Calculated properties

At the r2SCAN on r2SCAN+rVV10 geometries level, intact adsorbed Hf(NEtMe)4 on hydroxylated monoclinic HfO2 (-111) facet with 2.3 terminal OH and 2.3 μ-OH groups per nm² (at a coverage of 0.76/nm²) shows an adsorption-induced vacuum level shift ΔE_vac (relative to the surface without adsorbate) of -0.58 eV. According to r2SCAN on r2SCAN+rVV10 geometries, intact adsorbed PhSH on amorphous SiO2 with 4.1 OH groups/nm² (at a coverage of 0.69/nm²) (remark: one small patch, and a learned potential made the glass; the surface is metastable, as it has a lower form) has an adsorption-induced vacuum level shift ΔE_vac (relative to the surface without adsorbate) of 0.07 eV. According to r2SCAN on r2SCAN+rVV10 geometries, reacted SO2 (inserted into a surface Si-Si bond) on Si(100)-(2×1), with one H on each dimer atom (coverage 0.85 per nm²) (remark: other products may be lower) has an adsorption-induced vacuum level shift ΔE_vac (relative to the surface without adsorbate) of 0.67 eV. According to r2SCAN on r2SCAN+rVV10 geometries, intact adsorbed GaEt3 on amorphous Al2O3 with 7.2 OH groups/nm² (at a coverage of 0.90/nm²) (remark: one small patch, and a learned potential made the glass; the surface is metastable, as it has a lower form) has an adsorption-induced vacuum level shift ΔE_vac (relative to the surface without adsorbate) of 0.34 eV.